compound	space group	experiment	theory	remark	result
Y7SbS5	No. 63	-	DFT-r2SCAN	-	Y 4d electron count per atom (filled states) 2.2; Sb 5s electron count per atom (filled states) 1.5; Sb 5s-band center vs. EF (occupied states) -9.94 eV; Sb 5p electron count per atom (filled states) 3.8; Sb 5p-band center vs. EF (occupied states) -3.17 eV; S 3p electron count per atom (filled states) 4.6
LiLuCu2F8	I422	-	DFT-r2SCAN	-	ΔEf -2.89 eV atom⁻¹
stannite-type Cu2HgSnSe4	-	-	DFT-r2SCAN	-	reflectivity at 450 nm 25 %; reflectivity at 550 nm 28 %; reflectivity at 633 nm 29 %; reflectivity at 650 nm 29 %
AgPt2S3	No. 164	-	DFT-r2SCAN	-	mean Bader effective charge QB of Ag 0.45 e; mean Bader effective charge QB of Pt 0.30 e; mean Bader effective charge QB of S -0.35 e
Ni5AlSe2	No. 139	-	r2SCAN+rVV10	-	shear modulus 39.4 GPa; tensile modulus 96.7 GPa; lateral contraction ratio ν 0.23; density 6.90 g cm⁻³; modulus of hydrostatic compression 51.9 GPa; universal anisotropy 2.2
AgMg2InTe4	I-42m	-	r2SCAN+rVV10	-	bulk modulus B0 41 GPa
iron diantimonide (FeSb2)	No. 58	density = 8.27 g/cm³ (seinajokite, marcasite type)	DFT-r2SCAN	-	density 7.84 g cm⁻³
CuZnAs	P63mc	-	DFT-r2SCAN	-	ΔEf -0.11 eV atom⁻¹
SrMgAu11	No. 12	-	DFT-r2SCAN	-	Sr-site Vzz 0.67 ×10²¹ V/m²; EFG asymmetry parameter η at the Sr site 0.42; magnitude of CQ(Sr) 4.95 MHz; highest nuclear quadrupole resonance frequency of strontium 0.814 MHz; Mg-site Vzz 1.46 ×10²¹ V/m²; EFG asymmetry parameter η at the Mg site 0.84
Ni2IrPt	No. 123	-	DFT-r2SCAN	-	ΔEf -0.04 eV atom⁻¹
LiAc2SbS6	No. 14	-	DFT-r2SCAN	-	calculated minimum direct band gap 1.44 eV; calculated band gap with SOC 1.24 eV
Ca3Se2S	No. 71	-	r2SCAN+rVV10	-	density-of-states mass of conduction electrons 0.99 m_0; effective density of states in the conduction band at 300 K 2.5e+19 cm^-3; energy difference between the first and second conduction bands 0.68 eV; valence-band hole effective mass 0.71 m_0; hole DOS effective mass 0.79 m_0; valence band effective density of states Nv at 300 K 1.8e+19 cm^-3
Cu(NO3)2·6H2O	P-1	-	r2SCAN+rVV10	-	elastic constant C45 -1.9 GPa; elastic constant C46 -1.1 GPa; elastic constant C56 0.0 GPa
BaNp(PO4)2	No. 15	-	r2SCAN+U	-	mean Bader effective charge QB of Ba 1.73 e; mean Bader effective charge QB of Np 2.71 e; mean Bader effective charge QB of P 3.87 e; mean Bader effective charge QB of O -1.52 e
Ta5Mn	No. 12	-	DFT-r2SCAN	-	interband ε2 averaged over 800–2500 nm 34
AgMg2AlSe4	No. 121	-	r2SCAN+rVV10	-	conduction-band effective mass parallel to the ab plane 0.20 m_0; electron effective mass along the c axis 0.20 m_0
Li2Pt3Sb2	No. 160	-	DFT-r2SCAN	-	ρλ product along the least favorable axis 16.1 ×10⁻¹⁶ Ω m²
Rb2HgPdF6	Fm-3m	-	DFT-r2SCAN	-	mean atoms-in-molecules (AIM) basin volume for Rb 25.8 Å^3; mean atoms-in-molecules (AIM) basin volume for Hg 17.4 Å^3; mean atoms-in-molecules (AIM) basin volume for Pd 14.2 Å^3; mean atoms-in-molecules (AIM) basin volume for F 15.0 Å^3
Ca2NiRhGa	Imm2	-	DFT-r2SCAN	metallic, and in good metals electrons carry most of the heat	bulk modulus divided by modulus of rigidity 2.22; P-wave velocity VP 4.72 km/s; shear-wave speed cs 2.50 km/s; average sound speed v_avg 2.80 km/s; Debye temp. 308 K; minimum lattice thermal conductivity κ_min 0.74 W m-1 K-1
PbGa2HfCl8	P2/m	-	r2SCAN+rVV10	-	Hf 5d electron count per atom (filled states) 2.4; Cl 3p electron count per atom (filled states) 5.4; centroid of the occupied Cl 3p PDOS (E_VBM = 0) -2.89 eV
BiIrCl6	No. 5	-	r2SCAN+rVV10 shifted to the HSE06 gap	-	long-wavelength refractive index 2.08; high-frequency dielectric constant 4.33; n(589 nm) 2.16; zero-frequency electronic birefringence Δn(0) 0.098; birefringence at a wavelength of 589 nm 0.112; Abbe coefficient 18
CsAlP2Se6S	No. 5	-	DFT-HSE06	-	calculated bandgap energy 2.51 eV
K3NaHf2S6	No. 12	-	DFT-r2SCAN	-	a-axis hole mass mh,a 0.67 m_0; effective hole mass parallel to b 0.93 m_0; hole effective mass mh* normal to the (001) plane 7.0 m_0
BaSr2S3	No. 164	-	r2SCAN+rVV10	-	mh (∥ ab) 0.94 m_0; hole effective mass along the c axis 1.0 m_0